Simulation summary

| crystal | space group | theory | result |
|---|---|---|---|
| CaAsP2 | P-1 | DFT (r2SCAN) | V/N 21 A^3/atom |
| ZnBaOS | Cmcm | r²SCAN+rVV10 | ρ 5.42 g/cc; ΔE vs. competing phases -39 meV/atom; energy of cohesion 4.55 eV/atom |
| Al2Ge2O7 | C2/c | hybrid DFT (HSE06) | calculated smallest valence-to-conduction band separation at the same k-point 5.61 eV; calculated E_gap with SO coupling 5.61 eV; ρ 4.07 g/cc; ΔE vs. competing phases 12 meV/atom |
| V3Ta2C4 | C2/m | DFT (r2SCAN) | K0 265 GPa |